Computed values

GeSi10C (space group P3m1), -3% biaxial strain in the (0001) plane
functional: HSE12s
E(ε) − E(0): 25.68 meV atom⁻¹
average of the two in-plane principal stresses (tension taken as positive): -8.051 GPa

Cu2ZnSnS4 (space group I-4), biaxial ε∥ = -2.4%, (001) plane
functional: r2SCAN
E(ε) − E(0): 6.414 meV atom⁻¹
average of the two in-plane principal stresses (tension taken as positive): -2.211 GPa

SiC (space group Cmmm), +1.6% (001) biaxial strain, out-of-plane dimension fixed
functional: PET-OMat-S+D3(BJ) (machine-learned potential)
E(ε) − E(0): 6.842 meV atom⁻¹
average of the two in-plane principal stresses (tension taken as positive): 4.550 GPa

NiAs-type BaO (space group P63/mmc), +2% biaxial strain in the (10-10) plane, other dimensions held
functional: r2SCAN
E(ε) − E(0): 7.955 meV atom⁻¹
average of the two in-plane principal stresses (tension taken as positive): 3.272 GPa

Cs3AgTe (space group P6_3/m), under uniaxial strain of -1.5% in the [0001] direction
functional: PBEsol
E(ε) − E(0): 1.028 meV atom⁻¹
uniaxial stress σ (positive in tension): -0.427 GPa

NaHS (space group I4/m), biaxial ε∥ = +2.4%, (001) plane
functional: r2SCAN
E(ε) − E(0): 2.398 meV atom⁻¹
average of the two in-plane principal stresses (tension taken as positive): 0.838 GPa

SrCaBi2O6 (space group R3), -2.25% (10-10) biaxial strain, out-of-plane dimension fixed
functional: rev-vdW-DF2
E(ε) − E(0): 9.703 meV atom⁻¹
average of the two in-plane principal stresses (tension taken as positive): -4.581 GPa

In4GaPAs4 (space group R3m), biaxial ε∥ = +1.5%, (0001) plane
functional: PBEsol
E(ε) − E(0): 4.444 meV atom⁻¹
average of the two in-plane principal stresses (tension taken as positive): 1.748 GPa